At the DD-r2SCANH level, potassium cyanide (space group No. 9) (external pressure of 0.5 GPa) shows a theoretical band gap Eg of 10.0 eV.
According to r2SCAN, Mo16AgAu (space group No. 12) has a theoretical band gap Eg of 0.0 eV.
According to vdW-DF3-opt2, ordered Rb1.5K0.5ZnPb (space group No. 6) (remark: doubtful: the gap is so narrow that the bands may be crossed or inverted) has a theoretical band gap Eg of 0.1 eV.
According to LDA, AgIn5 (space group I4/mcm) (at 3 GPa) has a theoretical band gap Eg of 0.0 eV.
At the r2SCAN+D4 level, C5H10CdN4O4S2 (space group No. 19) (external pressure of 6 GPa) shows a theoretical band gap Eg of 4.2 eV.
At the evGW@r2SCAN level, Mg3Ga2O6 (space group No. 160) (at the lattice parameters of Mg3In2O6) shows a theoretical band gap Eg of 3.7 eV.
At the PBEsol level, ZnInGaSe3Te (space group No. 1) (P1-ordered, unlike-pair fraction 100%) shows a theoretical band gap Eg of 1.0 eV.
According to HSE06, dolomite-type Mg0.5Cd0.5CO3 (-4.5% uniaxial strain parallel to [11-20]) has a theoretical band gap Eg of 5.7 eV.